At the HISS level, a (V_O + 2H) defect near the interface of orthorhombic Hf₀.₅Zr₀.₅O₂(100) on an amorphous SiO₂ layer (in the amorphous SiO₂, 1.9 Å away from interface 1) (remark: one site in one model; not checked against measurements) shows an EB (positive = exothermic binding) from 2 atomic H, same charge +1 on both sides of the reaction of 5.26 eV and a binding energy (positive if bound) relative to 2 free H atoms (Fermi level at the CBM of orthorhombic Hf0.5Zr0.5O2) of 6.51 eV. At the HSE06 level, a complex of Zn replacing Ga and a H interstitial defect in GaP (gallium monophosphide) (charge -1, spin 1/2, about Cs symmetry, nucleus: P with 4 Ga at 2.36 to 2.38 Å, 2.38 Å from the atom with the most spin) (remark: this charge is never the stable one) shows a Voronoi atomic spin population ρ of 0.054 electrons, a spin-up minus spin-down s occupation in the atom's PAW sphere of 0.006 electrons, a p-projected spin magnetization within the atom's PAW sphere of 0.020 electrons and a d-projected spin magnetization within the atom's PAW sphere of 0.003 electrons. At the r2SCAN+rVV10 level, the etch step F2(g) → 2 F (together on 1 Hf), with the surface's Hf-O and O-O formed, and O-Hf parted (F2 breaking its F-F bond) on clean amorphous HfO₂ surface (surface area of 1.19 nm² per cell) (remark: not checked against measurements; no saddle was found; one patch of a glass that a learned potential made) shows an energy barrier from the start of the reaction path of 0.00 eV. According to HISS, Re replacing Al in α-aluminum(III) oxide (R3̄c) (spin-polarized, total moment 2 μB at charge state 0 and 1 μB at charge state -1) (remark: such barriers missed their lab check, and real ones can be far lower) has an electron capture barrier Eb (classical, CCD, initial charge state q = 0) of 0.61 eV and a Marcus electron-capture barrier, q = 0 of 0.50 eV. According to HSE06 + one-dimensional multiphonon theory, Sb replacing Zn in ZnO (zinc monoxide) (spin-polarized, total moment 1 μB at charge state +2 and 0 μB at charge state +1) (remark: one charge is never the lowest (negative U); near or past the s-wave limit, so it only shows fast capture; such values missed their lab check badly, and real capture can be far faster) has an electron capture cross section by direct multiphonon emission at 300 K for the defect in charge state +2 of 8.3e-13 cm², an electron capture cross section by direct multiphonon emission at 150 K for the defect in charge state +2 of 9.9e-13 cm², an electron capture cross section by direct multiphonon emission at 450 K for the defect in charge state +2 of 8.7e-13 cm², a direct multiphonon electron capture coefficient at 300 K for the defect in charge state +2 of 2e-05 cm³/s and an Eσ for electron capture near 300 K, initial charge state q = +2 of 0.00 eV. According to RPBE//r2SCAN+rVV10, the reaction Sn-O-H* + ZnEt2 → Sn-O-ZnEt* + C2H6 (next cycle's ligand exchange; following O-H* + SnCl4 → O-SnCl3* + HCl and then O-SnCl3* + H2O → O-SnCl2(OH)* + HCl and then O-SnCl2(OH)* + H2O → O-SnCl(OH)2* + HCl and then O-SnCl(OH)2* + H2O → O-Sn(OH)3* + HCl; the grafted Sn is bonded to one O and one OH of the surface) on α-cristobalite SiO₂(101) slab with 4.9 single Si–OH groups per square nanometer of surface (in-plane supercell area of 1.63 nm²) (remark: not checked against measurements; the starting surface has a lower form) has an energy change on reactant adsorption (adsorbed minus separated) of 0.49 eV, an E(separated products) − E(separated reactants) of -1.10 eV, a ΔE from infinitely separated reactants to infinitely separated products for the best of the sites tested of -0.96 eV, a reaction energy ΔEr before product desorption, referenced to the separated reactants of -0.78 eV and a desorption energy E_des of the gaseous product of -0.32 eV. At the rev-vdW-DF2 level, the reaction Ni(CH2CHCH2)(Cp)* → Ni(cyclo[CCHCHCHCH])(CH2CHCH2)* + H* on Ni/Si-terminated NiSi(111) precovered with 2.6 N(CH3)2 per nm² (1.16 nm² cell) (remark: this method missed its lab check on clean surfaces' barriers; the barrier may be too high, as the path starts above the reactants' lowest state; the layer rearranges into a higher form than its reference, and a lower one may exist; it binds differently on the clean surface) shows a difference in gas-referenced transition-state energy between the covered and clean surfaces (covered − clean) of 0.68 eV. At the LAK on r2SCAN geometries level, an O atom (bonded to 1 Ga and 2 Zn; 3.00 Å from the defect) at an O vacancy with one H 2.1 Å away (charge -1; as H on metal; the missing O was bonded to 1 Ga and 3 Zn; the metals nearest to the vacant site are Ga at 1.7 Å, Zn at 1.8 Å, Zn at 2.0 Å, Zn at 2.6 Å and Zn at 2.7 Å) in amorphous InGaZnO₄ cooled from the melt at 270 K/ps (remark: such values missed their lab check; a learned potential made the glass; it may ionize in a larger cell; metals trap two of the electrons, and in HSE06 such forms are almost never as stable as charge +1; includes a lasting rearrangement of the glass) shows a ¹⁷O quadrupole coupling C_Q (eQV_zz/h) of -4.06 MHz. At the harmonic transition-state theory on rev-vdW-DF2 level, the dissociation of adsorbed CH₃CH₂OH into adsorbed CH₃CH₂O and H on CH₃-precovered Ru(0001) (5.9 CH₃ per nm²) (in-plane cell area 1.02 nm²) (remark: this method missed its lab check on clean surfaces' barriers) shows a log10(k1/s⁻¹), forward step, T = 200 °C of 7.5, a log10(k1/s⁻¹), forward step, T = 300 °C of 8.4, a log10(k1/s⁻¹), forward step, T = 400 °C of 9.1 and a log10 kb (s⁻¹ per site, unit coverages) at 300 °C of 2.1. According to PBEsol, wurtzite Al0.75Sc0.25N with Mg on 2.08% of the cation sites and Hf on 2.08% of the cation sites (stress-free, one quasi-random Al34Sc12HfMgN48 cell, uniform polarization reversal through the layered hexagonal structure) (remark: the same calculation in r2SCAN+rVV10 missed its lab check; real films switch at far lower fields) has an Ec (intrinsic, max. path slope, forward) of 12.2 MV/cm and an intrinsic switching field from the maximum slope of the energy path, backward of 11.4 MV/cm. At the ωB97M-V//ωB97X-D3(BJ) level, the gas-phase ligand exchange RhH2F4 + BH3 → RhH3F3 + BH2F (remark: not checked against measurements; a species has a lower, rearranged form; a species is a high-lying quartet, not what would really form) shows an enthalpy change from reactants to products at 298 K of -296.2 kJ mol⁻¹, a molar Gibbs energy change on reaction at 100 °C and a pressure of 1 bar of -303.5 kJ mol⁻¹, a molar Gibbs energy change on reaction at 200 °C and a pressure of 1 bar of -305.1 kJ mol⁻¹, a molar Gibbs energy change on reaction at 300 °C and a pressure of 1 bar of -306.4 kJ mol⁻¹ and a molar Gibbs energy change on reaction at 400 °C and a pressure of 1 bar of -307.6 kJ mol⁻¹. According to PBEsol on HSE06 geometries, a complex of a substitutional Ga impurity and a Co interstitial defect in Si (elemental silicon) (charge 0, spin 1, about C3v symmetry, nucleus: Si with 4 Si at 2.35 to 2.36 Å, 4.52 Å from the atom with the most spin, mean of 3 alike) has a Voronoi atomic spin population ρ of 0.008 electrons. According to HSE06 on r2SCAN geometries, O-doped AlAs (F-43m, 6.8×10²⁰ cm⁻³, 3.12% of As sites substituted) (non-SOC calculation, ordered array of charge-neutral dopants, undoped r2SCAN cell parameters, dopant point group 3m) (remark: not checked against measurements) has a CB group velocity divided by that of the pristine host, corrected for supercell folding and taken at the level one electron per impurity atom would reach of 0.87, an unfolded conduction band (CB) weight at the Fermi level for an electron density equal to the dopant density of 72 %, an O character of the conduction band at the Fermi level corresponding to one electron per dopant of 1.5 % and a pre-doping CB weight on the replaced atom at EF for 1 e⁻ per dopant of 1.3 %. At the RPBE level, Mn at the Σ9 (114)[11̄0] symmetric tilt grain boundary in fcc Rh (0.82 solute atoms/nm²) (remark: the same calculation in r2SCAN missed its lab check) shows a min. E_seg, E(most stable segregation site) − E(most stable site in bulk Rh) of -0.20 eV. At the rev-vdW-DF2 level, the band of the Hf-N stretch of NH2 bonded to Hf (mixed with the rock of CH3 bonded to N; 2 modes per cell) at the reacting site before the step N-Hf(NH2)(NMe2)2* + NH3 → N-Hf(NH2)2(NMe2)* + HNMe2 (earlier: Hf(NMe2)4 binds at N-H and loses NMe2 as HNMe2, then NH3 replaces the grafted group's NMe2 with NH2, releasing HNMe2) on β-Si3N4(0001) with 6.0 NH2 and 6.0 NH per nm² (1.5 nm² cell) (remark: not checked against measurements; less sure, as it couples to atoms that were held) shows an out-of-plane IR intensity per cell of 20 km/mol. At the PBE0-D3(BJ)/SMD//B3LYP-D4 level, the breaking of the Si-N bond by F⁻(aq) in silicon nitride modeled as the cluster SiF₃-N(SiH₃)₂ (4 additional explicit water molecules, 1 M etchant, associative mechanism) (remark: this method missed its lab check; ωB97M-V's Si-N barriers are far below those from measured etch rates) shows a Gibbs free energy barrier at 25 °C (largest rise from the reactants or any preceding minimum) of 49.8 kJ mol⁻¹ and a per-bond log10 TST rate (rate in s⁻¹) for 1 M etchant at T = 25 °C of 4.1.